DFT results

formula & system & functional & remark & result \\
\hline
hydroxylated α-Al2O3(0001), with 15.3 bridging OH per nm² & band of the symmetric C-H stretch of CH3 bonded to Si (3 modes per cell) at the reacting site before the step O-SiMe3* + AlMe3 → O-AlMe2* + SiMe4 (earlier: SiMe3(NMe2) binds at O-H and loses NMe2 as HNMe2), 1.4 nm² cell & rev-vdW-DF2 & not checked against measurements & IIR per cell (E ⊥ surface) 2.0 km/mol \\
Ru(0001), with a quarter layer of O in hcp hollows (2×2) & band of the antisymmetric Ru-C stretch of CH bonded to two C and Ru (mixed with the skeletal bend at CH bonded to two C and Ru; the higher in wavenumber of 2 such; one mode per cell) at the reacting site after the step RuCp2 → C10H9Ru* + H* (RuCp2 dissociates at a C-H bond of a ring), 1.0 nm² cell & PBEsol & not checked against measurements; the product may have lower forms & IIR per cell (E ⊥ surface) 1.7 km/mol \\
β-Si₃N₄(0001) (NH₂: 6.0 nm⁻², NH: 6.0 nm⁻²) & band of the rock of NH2 bonded to Si (mixed with the antisymmetric Si-N stretch of NH bonded to two Si; 3 modes per cell) at the reacting site before the step N-H* + Hf(OMe)4 → N-Hf(OMe)3* + MeOH, 1.5 nm² surface cell & PBEsol & not checked against measurements; less sure, as it couples to atoms that were held; rough, from few k-points & per-cell infrared absorption intensity summed over x and y in the surface plane 600 km/mol \\
clean germanium (100) surface with p(2×2) dimer buckling & band of the C-H stretch of CH3 bonded to N (the 2nd highest in wavenumber of 3 such; 2 modes per cell) at the reacting site after the step Hf(NMe2)4 → Hf(NMe2)3* + NMe2*, 1.3 nm² surface cell & r2SCAN+rVV10 & not checked against measurements; the product may have lower forms & IIR per cell (E ⊥ surface) 4.6 km/mol \\
α-cristobalite SiO2(101) with 4.9 single silanols per nm² & band of the Si-O stretch of O bonded to Si and Sn (mixed with the Sn-O stretch of O bonded to Si and Sn; one mode per cell) at the reacting site after the step Sn-O-H* + HfCl4 → Sn-O-HfCl3* + HCl (earlier: SnCl4 binds at O-H and loses Cl as HCl, then H2O replaces the grafted group's Cl with OH, releasing HCl (three times)), 1.6 nm² cell & rev-vdW-DF2 & not checked against measurements; the product may have lower forms & IIR per cell (E ⊥ surface) 230 km/mol \\
bare Mo(110) & band of the antisymmetric deformation of CH3 bonded to N (the lower in wavenumber of 2 such; 2 modes per cell) at the reacting site before the step NMe2* + H* → HNMe2 (earlier: HNMe2 dissociates at a bond to H), 1.1 nm² cell & r2SCAN+rVV10 & not checked against measurements & IIR per cell (E ⊥ surface) 0.0 km/mol \\
H-terminated Si(100)-(2×1) (one H per dimer atom) & band of the C-O stretch of O bonded to C and Ir (mixed with the antisymmetric deformation of CH3 bonded to C; C-C stretch of CH bonded to two C; the lower in wavenumber of 2 such; one mode per cell) at the reacting site after the step Si-H* + Ir(acac)3 → Si-Ir(acac)2* + Hacac, 1.2 nm² surface cell & r2SCAN+rVV10 & not checked against measurements; the product may have lower forms & IIR per cell (E ⊥ surface) 0.0 km/mol \\
a-InGaZnO₄ with 6.9 surface OH sites per nm² & band of the Zn-O stretch of OH bonded to two Zn (one mode per cell) at the reacting site after the step O-AlCl2* + H2O → O-AlCl(OH)* + HCl (earlier: AlCl3 monomer binds at O-H and loses Cl as HCl), 1.2 nm² surface cell & r2SCAN+rVV10 & not checked against measurements; one small patch, and a learned potential made the glass; noisy force constants; the product may have lower forms; less sure, as it couples to atoms that were held & IIR per cell (E ⊥ surface) 1.0 km/mol \\
hydroxylated m-HfO₂(1̄11) surface (OH coverage: 2.3 nm⁻² terminal, 2.3 nm⁻² bridging) & band of the Mo-O stretch of O bonded to Mo (the lower in wavenumber of 2 such; one mode per cell) at the reacting site after the step O-H* + MoOCl4 → O-MoOCl3* + HCl, 1.3 nm² surface cell & PBEsol & not checked against measurements; other bonds also changed, which the equation doesn't show; the product may have lower forms; rough, from few k-points & per-cell infrared absorption intensity summed over x and y in the surface plane 450 km/mol \\
clean Si0.5Ge0.5(001)-2×1 & band of the bend of SiH bonded to Ge and two Si (2 modes per cell) at the reacting site after the step AsH3(g) → AsH2* + H* (at the two atoms of one dimer (bare Si and bare Si)), 2.5 nm² cell & r2SCAN+rVV10 & not checked against measurements; the product may have lower forms & IIR per cell (E ⊥ surface) 0.1 km/mol \\
hydroxylated bixbyite Y2O3(111), with 3.1 bridging OH per nm² & band of the rock of CH3 bonded to Si (mixed with the antisymmetric Si-C stretch of CH3 bonded to Si; the 2nd highest in wavenumber of 3 such; 2 modes per cell) at the reacting site after the step O-H* + SiMe3(NMe2) → O-SiMe3* + HNMe2, 1.9 nm² cell & r2SCAN+rVV10 & not checked against measurements; the product may have lower forms & IIR per cell (E ⊥ surface) 6.9 km/mol \\
(110) surface of GaAs with one OH group bonded to each outermost gallium and one hydrogen atom to each outermost arsenic & band of the antisymmetric deformation of CH3 bonded to Si (6 modes per cell) at the reacting site after the step O-H* + SiMe3(NMe2) → O-SiMe3* + HNMe2, 1.4 nm² surface cell & rev-vdW-DF2 & not checked against measurements; the product may have lower forms & IIR per cell (E ⊥ surface) 7.1 km/mol \\
hydroxylated monoclinic ZrO₂(001) slab carrying 7.5 bridging OH groups per square nanometer & band of the symmetric Si-C stretch of CH3 bonded to Si (one mode per cell) at the reacting site after the step O-H* + SiMe3(NMe2) → O-SiMe3* + HNMe2, 1.1 nm² surface cell & PBEsol & not checked against measurements; the product may have lower forms & IIR per cell (E ⊥ surface) 0.4 km/mol \\
(101̄0) surface of AlN with one OH group bonded to each outermost aluminum and one hydrogen atom to each outermost nitrogen & band of the O-H stretch of weakly hydrogen-bonded OH bonded to Al (4 modes per cell) at the reacting site before the step O-H* + HfCl4 → O-HfCl3* + HCl, 0.9 nm² surface cell & PBEsol & not checked against measurements & IIR per cell (E ⊥ surface) 49 km/mol \\
bare Ir(111) & band of the symmetric Ta-Cl stretch of Cl bonded to Ir and Ta (one mode per cell) at the reacting site after the step TaCl5 → TaCl4* + Cl*, 1.0 nm² cell & r2SCAN+rVV10 & not checked against measurements; the product may have lower forms & IIR per cell (E ⊥ surface) 0.9 km/mol \\
bare Rh(111) & band of the antisymmetric In-C stretch of CH3 bonded to In (one mode per cell) at the reacting site after the step InMe3 → InMe2* + Me*, 1.0 nm² cell & r2SCAN+rVV10 & not checked against measurements; the product may have lower forms & IIR per cell (E ⊥ surface) 1.4 km/mol \\